DFT results

r²SCAN with half a core hole predicts that an O atom (of a hydroxyl; neighbours In at 2.02 Å (which has 4 O), In at 2.12 Å (5 O); H at 0.996 Å; 1.0 Å from the defect) at interstitial H (charge +1; as a hydroxyl; nearest metals Zn at 2.4 Å, In at 2.5 Å, In at 2.7 Å, In at 2.7 Å and Zn at 3.6 Å) in a-InGaZnO₄ (low density, 5.24 g/cc) (1 eV broadening, energy scale calibrated to ZnO's measured peak) (remark: not checked against measurements; a learned potential made the glass) has a peak cross-section of the O K-edge absorption (1st of 3 peaks) of 0.60 Mb, a peak cross-section of the O K-edge absorption (2nd of 3 peaks) of 1.14 Mb and a peak cross-section of the O K-edge absorption (3rd of 3 peaks) of 1.15 Mb.
r²SCAN with half a core hole gives an O atom (neighbours Ga at 1.87 Å (which has 4 O), Zn at 2.07 Å (5 O), In at 2.12 Å (6 O), In at 2.30 Å (6 O)) in amorphous In-Ga-Zn oxide (In:Ga:Zn = 4:2:3) (defect-free, quenched sample 6, 1 eV broadening, energy scale calibrated to ZnO's measured peak) (remark: not checked against measurements; a learned potential made the glass) a peak cross-section of the O K-edge absorption (1st of 3 peaks) of 1.02 Mb, a peak cross-section of the O K-edge absorption (2nd of 3 peaks) of 1.04 Mb and a peak cross-section of the O K-edge absorption (3rd of 3 peaks) of 0.44 Mb.
r²SCAN with a full core hole predicts that an O atom (neighbours Ga at 1.87 Å (which has 4 O), Zn at 1.91 Å (3 O), Zn at 2.07 Å (4 O), Zn at 2.10 Å (4 O); 2.84 Å from the defect) at an O vacancy (charge +2; the missing O was bonded to 4 Zn; nearest metals Zn at 1.9 Å, Zn at 2.4 Å, Zn at 2.7 Å, Zn at 2.8 Å and Ga at 3.1 Å) in amorphous Ga-Zn oxide (Ga:Zn = 1:5) (1 eV broadening, energy scale calibrated to ZnO's measured peak) (remark: not checked against measurements; a learned potential made the glass; includes a lasting rearrangement of the glass) has a peak cross-section of the O K-edge absorption (1st of 2 peaks) of 0.96 Mb and a peak cross-section of the O K-edge absorption (2nd of 2 peaks) of 1.14 Mb.
r²SCAN with half a core hole gives an O atom (neighbours In at 2.11 Å (which has 5 O), In at 2.14 Å (5 O), In at 2.16 Å (6 O), Zn at 2.39 Å (5 O)) in amorphous In-Zn mixed oxide with a molar In-to-Zn ratio of 2:1 (defect-free, quenched sample 7, 1 eV broadening, energy scale calibrated to ZnO's measured peak) (remark: not checked against measurements; a learned potential made the glass) a peak cross-section of the O K-edge absorption (1st of 3 peaks) of 0.97 Mb, a peak cross-section of the O K-edge absorption (2nd of 3 peaks) of 0.92 Mb and a peak cross-section of the O K-edge absorption (3rd of 3 peaks) of 0.96 Mb.
r²SCAN with half a core hole gives an O atom (neighbours Ga at 1.84 Å (which has 4 O), Ga at 1.88 Å (5 O), Ga at 1.93 Å (5 O)) in a-In–Ga–Zn–O with cation ratio In:Ga:Zn = 1:4:1 (defect-free, quenched sample 8, 1 eV broadening, energy scale calibrated to ZnO's measured peak) (remark: not checked against measurements; a learned potential made the glass) a peak cross-section of the O K-edge absorption (1st of 4 peaks) of 1.17 Mb, a peak cross-section of the O K-edge absorption (2nd of 4 peaks) of 0.98 Mb, a peak cross-section of the O K-edge absorption (3rd of 4 peaks) of 1.01 Mb and a peak cross-section of the O K-edge absorption (4th of 4 peaks) of 0.59 Mb.
r²SCAN with a full core hole gives an O atom (neighbours Ga at 1.85 Å (which has 4 O), Ga at 1.88 Å (5 O), Ga at 1.93 Å (4 O); 2.61 Å from the defect) at an O vacancy (charge 0; the missing O was bonded to 2 Ga and 1 Zn; nearest metals Ga at 1.4 Å, Zn at 1.7 Å, Ga at 1.8 Å, Zn at 3.3 Å and Ga at 3.5 Å) in amorphous Ga-Zn mixed oxide with a molar Ga-to-Zn ratio of 2:1 (1 eV broadening, energy scale calibrated to ZnO's measured peak) (remark: not checked against measurements; a learned potential made the glass) a peak cross-section of the O K-edge absorption (1st of 3 peaks) of 1.11 Mb, a peak cross-section of the O K-edge absorption (2nd of 3 peaks) of 0.82 Mb and a peak cross-section of the O K-edge absorption (3rd of 3 peaks) of 0.73 Mb.
r²SCAN with half a core hole predicts that an O atom (neighbours Ga at 1.83 Å (which has 4 O), Ga at 1.94 Å (5 O), Ga at 2.00 Å (5 O)) in amorphous Ga-Zn mixed oxide with a molar Ga-to-Zn ratio of 1:1 (defect-free, quenched sample 1, 1 eV broadening, energy scale calibrated to ZnO's measured peak) (remark: not checked against measurements; a learned potential made the glass) has a peak cross-section of the O K-edge absorption (1st of 4 peaks) of 1.46 Mb, a peak cross-section of the O K-edge absorption (2nd of 4 peaks) of 0.61 Mb, a peak cross-section of the O K-edge absorption (3rd of 4 peaks) of 0.96 Mb and a peak cross-section of the O K-edge absorption (4th of 4 peaks) of 0.56 Mb.
r²SCAN with a full core hole predicts that an O atom (neighbours Zn at 1.92 Å (which has 4 O), Zn at 2.01 Å (4 O), In at 2.22 Å (5 O), In at 2.27 Å (6 O)) in amorphous In-Zn mixed oxide with a molar In-to-Zn ratio of 1:1 (defect-free, quenched sample 7, 1 eV broadening, energy scale calibrated to ZnO's measured peak) (remark: not checked against measurements; a learned potential made the glass) has a peak cross-section of the O K-edge absorption (1st of 3 peaks) of 0.85 Mb, a peak cross-section of the O K-edge absorption (2nd of 3 peaks) of 1.01 Mb and a peak cross-section of the O K-edge absorption (3rd of 3 peaks) of 0.53 Mb.
LAK with a full core hole on r²SCAN geometries predicts that an O atom (neighbours Ga at 1.85 Å (which has 5 O), Ga at 1.91 Å (6 O), In at 2.07 Å (6 O)) in amorphous In-Ga oxide (In:Ga = 1:2) (defect-free, quenched sample 1, 1 eV broadening, energy scale calibrated to ZnO's measured peak) (remark: not checked against measurements; a learned potential made the glass) has a peak cross-section of the O K-edge absorption (1st of 5 peaks) of 0.81 Mb, a peak cross-section of the O K-edge absorption (2nd of 5 peaks) of 0.77 Mb, a peak cross-section of the O K-edge absorption (3rd of 5 peaks) of 0.85 Mb, a peak cross-section of the O K-edge absorption (4th of 5 peaks) of 0.83 Mb and a peak cross-section of the O K-edge absorption (5th of 5 peaks) of 0.40 Mb.
r²SCAN with a full core hole predicts that an O atom (neighbours Ga at 1.80 Å (which has 4 O), Zn at 1.91 Å (5 O), Zn at 1.92 Å (4 O)) in a-In–Ga–Zn–O with cation ratio In:Ga:Zn = 3:2:1 (defect-free, quenched sample 5, 1 eV broadening, energy scale calibrated to ZnO's measured peak) (remark: not checked against measurements; a learned potential made the glass) has a peak cross-section of the O K-edge absorption (1st of 2 peaks) of 1.31 Mb and a peak cross-section of the O K-edge absorption (2nd of 2 peaks) of 0.64 Mb.
LAK with a full core hole on r²SCAN geometries gives an O atom (neighbours Zn at 2.03 Å (which has 5 O), In at 2.09 Å (3 O), In at 2.11 Å (5 O), Zn at 2.14 Å (4 O); 2.93 Å from the defect) at an O vacancy (charge 0; the missing O was bonded to 3 In and 1 Zn; nearest metals In at 1.2 Å, Zn at 2.1 Å, In at 2.3 Å, In at 3.1 Å and In at 3.2 Å) in amorphous In-Zn oxide (In:Zn = 1:2) (1 eV broadening, energy scale calibrated to ZnO's measured peak) (remark: not checked against measurements; a learned potential made the glass; the structure isn't a minimum in HSE06) a peak cross-section of the O K-edge absorption (1st of 2 peaks) of 1.06 Mb and a peak cross-section of the O K-edge absorption (2nd of 2 peaks) of 0.43 Mb.
r²SCAN with half a core hole gives an O atom (neighbours Ga at 1.86 Å (which has 4 O), In at 2.17 Å (5 O), In at 2.22 Å (7 O), In at 2.41 Å (7 O)) in amorphous In-Ga oxide (In:Ga = 2:1) (defect-free, quenched sample 4, 1 eV broadening, energy scale calibrated to ZnO's measured peak) (remark: not checked against measurements; a learned potential made the glass) a peak cross-section of the O K-edge absorption (1st of 2 peaks) of 1.09 Mb and a peak cross-section of the O K-edge absorption (2nd of 2 peaks) of 1.27 Mb.
LAK with a full core hole on r²SCAN geometries predicts that an O atom (neighbours Ga at 1.93 Å (which has 4 O), In at 2.11 Å (5 O), In at 2.13 Å (5 O), In at 2.24 Å (6 O)) in a-In–Ga–Zn–O with cation ratio In:Ga:Zn = 4:1:1 (defect-free, quenched sample 5, 1 eV broadening, energy scale calibrated to ZnO's measured peak) (remark: not checked against measurements; a learned potential made the glass) has a peak cross-section of the O K-edge absorption (1st of 5 peaks) of 1.04 Mb, a peak cross-section of the O K-edge absorption (2nd of 5 peaks) of 0.72 Mb, a peak cross-section of the O K-edge absorption (3rd of 5 peaks) of 0.78 Mb, a peak cross-section of the O K-edge absorption (4th of 5 peaks) of 0.44 Mb and a peak cross-section of the O K-edge absorption (5th of 5 peaks) of 0.46 Mb.
r²SCAN with a full core hole gives an O atom (of a hydroxyl; neighbours Zn at 2.00 Å (which has 5 O), In at 2.18 Å (6 O), In at 2.25 Å (6 O); H at 1.007 Å; 1.01 Å from the defect) at interstitial H (charge +1; as a hydroxyl; nearest metals Ga at 2.4 Å, In at 2.5 Å, Zn at 2.6 Å, In at 2.6 Å and Zn at 3.0 Å) in amorphous In-Ga-Zn oxide (In:Ga:Zn = 2:1:1) (1 eV broadening, energy scale calibrated to ZnO's measured peak) (remark: not checked against measurements; a learned potential made the glass) a peak cross-section of the O K-edge absorption (the only peak) of 1.46 Mb.
LAK with a full core hole on r²SCAN geometries gives an O atom (neighbours Ga at 1.86 Å (which has 4 O), Zn at 1.95 Å (4 O), Zn at 1.95 Å (4 O)) in a-In–Ga–Zn–O with cation ratio In:Ga:Zn = 1:1:4 (defect-free, quenched sample 5, 1 eV broadening, energy scale calibrated to ZnO's measured peak) (remark: not checked against measurements; a learned potential made the glass) a peak cross-section of the O K-edge absorption (1st of 2 peaks) of 0.95 Mb and a peak cross-section of the O K-edge absorption (2nd of 2 peaks) of 1.02 Mb.
r²SCAN with a full core hole predicts that an O atom (neighbours In at 2.05 Å (which has 5 O), Zn at 2.05 Å (4 O), Zn at 2.06 Å (4 O), In at 2.16 Å (5 O); 2.5 Å from the defect) at an O vacancy (charge +2; the missing O was bonded to 2 In and 2 Zn; nearest metals In at 2.3 Å, In at 2.5 Å, Zn at 2.5 Å, Zn at 2.7 Å and Zn at 2.8 Å) in amorphous In-Ga-Zn oxide (In:Ga:Zn = 5:1:3) (1 eV broadening, energy scale calibrated to ZnO's measured peak) (remark: not checked against measurements; a learned potential made the glass; includes a lasting rearrangement of the glass) has a peak cross-section of the O K-edge absorption (1st of 3 peaks) of 1.01 Mb, a peak cross-section of the O K-edge absorption (2nd of 3 peaks) of 1.10 Mb and a peak cross-section of the O K-edge absorption (3rd of 3 peaks) of 0.65 Mb.
r²SCAN with a full core hole predicts that an O atom (of a hydroxyl; neighbours In at 2.20 Å (which has 6 O), In at 2.23 Å (6 O), In at 2.29 Å (6 O); H at 0.995 Å; 1.0 Å from the defect) at interstitial H (charge +1; as a hydroxyl; nearest metals In at 2.6 Å, In at 2.7 Å, In at 2.7 Å, In at 2.8 Å and In at 3.0 Å) in amorphous In-Zn mixed oxide with a molar In-to-Zn ratio of 5:1 (1 eV broadening, energy scale calibrated to ZnO's measured peak) (remark: not checked against measurements; a learned potential made the glass) has a peak cross-section of the O K-edge absorption (1st of 2 peaks) of 0.85 Mb and a peak cross-section of the O K-edge absorption (2nd of 2 peaks) of 1.43 Mb.
r²SCAN with half a core hole predicts that an O atom (neighbours Ga at 1.87 Å (which has 4 O), Zn at 1.89 Å (4 O), In at 2.15 Å (6 O), In at 2.20 Å (6 O); 3.97 Å from the defect) at an O vacancy (charge 0; the missing O was bonded to 1 In and 2 Ga; nearest metals In at 1.3 Å, Ga at 1.8 Å, Ga at 2.4 Å, In at 3.3 Å and Zn at 3.5 Å) in amorphous In-Ga-Zn oxide (In:Ga:Zn = 2:3:1) (1 eV broadening, energy scale calibrated to ZnO's measured peak) (remark: not checked against measurements; a learned potential made the glass) has a peak cross-section of the O K-edge absorption (1st of 2 peaks) of 1.03 Mb and a peak cross-section of the O K-edge absorption (2nd of 2 peaks) of 0.97 Mb.
r²SCAN with half a core hole predicts that an O atom (neighbours Ga at 1.82 Å (which has 4 O), Ga at 1.86 Å (5 O), In at 2.09 Å (5 O)) in amorphous In-Ga mixed oxide with a molar In-to-Ga ratio of 1:1 (defect-free, quenched sample 6, 1 eV broadening, energy scale calibrated to ZnO's measured peak) (remark: not checked against measurements; a learned potential made the glass) has a peak cross-section of the O K-edge absorption (1st of 3 peaks) of 1.49 Mb, a peak cross-section of the O K-edge absorption (2nd of 3 peaks) of 1.69 Mb and a peak cross-section of the O K-edge absorption (3rd of 3 peaks) of 0.38 Mb.
r²SCAN with a full core hole predicts that an O atom (neighbours Zn at 1.95 Å (which has 4 O), In at 2.06 Å (6 O), In at 2.08 Å (5 O)) in a-In–Ga–Zn–O with cation ratio In:Ga:Zn = 3:1:2 (defect-free, quenched sample 7, 1 eV broadening, energy scale calibrated to ZnO's measured peak) (remark: not checked against measurements; a learned potential made the glass) has a peak cross-section of the O K-edge absorption (1st of 5 peaks) of 0.83 Mb, a peak cross-section of the O K-edge absorption (2nd of 5 peaks) of 0.78 Mb, a peak cross-section of the O K-edge absorption (3rd of 5 peaks) of 0.71 Mb, a peak cross-section of the O K-edge absorption (4th of 5 peaks) of 0.61 Mb and a peak cross-section of the O K-edge absorption (5th of 5 peaks) of 0.42 Mb.
r²SCAN with half a core hole predicts that an O atom (neighbours Ga at 1.85 Å (which has 5 O), Ga at 1.86 Å (5 O), Zn at 1.99 Å (4 O)) in amorphous Ga-Zn mixed oxide with a molar Ga-to-Zn ratio of 5:1 (defect-free, quenched sample 1, 1 eV broadening, energy scale calibrated to ZnO's measured peak) (remark: not checked against measurements; a learned potential made the glass) has a peak cross-section of the O K-edge absorption (1st of 3 peaks) of 0.91 Mb, a peak cross-section of the O K-edge absorption (2nd of 3 peaks) of 1.14 Mb and a peak cross-section of the O K-edge absorption (3rd of 3 peaks) of 0.62 Mb.
LAK with a full core hole on r²SCAN geometries predicts that an O atom (neighbours Ga at 1.93 Å (which has 4 O), Ga at 1.96 Å (4 O), Ga at 2.00 Å (5 O); 1.98 Å from the defect) at an O vacancy (charge +2; the missing O was bonded to 3 Ga; nearest metals Ga at 1.8 Å, Ga at 2.0 Å, Ga at 2.3 Å, Ga at 2.5 Å and Ga at 3.2 Å) in amorphous In-Ga mixed oxide with a molar In-to-Ga ratio of 1:5 (1 eV broadening, energy scale calibrated to ZnO's measured peak) (remark: not checked against measurements; a learned potential made the glass; includes a lasting rearrangement of the glass) has a peak cross-section of the O K-edge absorption (1st of 2 peaks) of 1.44 Mb and a peak cross-section of the O K-edge absorption (2nd of 2 peaks) of 0.74 Mb.
r²SCAN with half a core hole gives an O atom (neighbours Zn at 2.02 Å (which has 4 O), Zn at 2.06 Å (4 O), Zn at 2.07 Å (4 O), Zn at 2.11 Å (4 O), Zn at 2.16 Å (5 O)) in amorphous In-Zn oxide (In:Zn = 1:5) (defect-free, quenched sample 5, 1 eV broadening, energy scale calibrated to ZnO's measured peak) (remark: not checked against measurements; a learned potential made the glass) a peak cross-section of the O K-edge absorption (1st of 2 peaks) of 1.37 Mb and a peak cross-section of the O K-edge absorption (2nd of 2 peaks) of 0.48 Mb.
LAK with a full core hole on r²SCAN geometries predicts that an O atom (neighbours Ga at 1.86 Å (which has 4 O), Ga at 1.90 Å (5 O), Ga at 2.02 Å (6 O)) in amorphous-phase Ga₂O₃ (defect-free, quenched sample 8, 1 eV broadening, energy scale calibrated to ZnO's measured peak) (remark: not checked against measurements; a learned potential made the glass) has a peak cross-section of the O K-edge absorption (1st of 3 peaks) of 1.17 Mb, a peak cross-section of the O K-edge absorption (2nd of 3 peaks) of 1.13 Mb and a peak cross-section of the O K-edge absorption (3rd of 3 peaks) of 0.34 Mb.